First-principles data

r²SCAN gives Si vacancy in Pt2Si (I4/mmm) (remark: not checked against measurements; a lower path may exist) a migration volume ΔV$_m$ along [001] of 11.4 Å^3, an effective attempt frequency from the Vineyard formula, c direction of 9.8 THz and a magnitude of the imaginary frequency at the saddle point along c of 4.0 THz.